Simulation summary

## LaSiZn [No. 187], biaxially strained by +3% in the (0001) plane, cell otherwise fixed
PET-OMAD-S (machine-learned potential) results
remark: without LO-TO splitting
maximum zone-center phonon frequency (no LO-TO splitting): 276 cm⁻¹

## As₂GaInMg₄N₈ [No. 6], in the Mg₄InGaSb₂N₈ lattice
GGA-PBEsol results
remark: without LO-TO splitting
maximum zone-center phonon frequency (no LO-TO splitting): 700 cm⁻¹

## Cd₄S₃Se [No. 139]
GGA-PBEsol results
remark: without LO-TO splitting
maximum zone-center phonon frequency (no LO-TO splitting): 246 cm⁻¹

## Rh2In3 [P-3m1], -1.6% uniaxial strain along [0001]
HISS results
remark: without LO-TO splitting
maximum zone-center phonon frequency (no LO-TO splitting): 213 cm⁻¹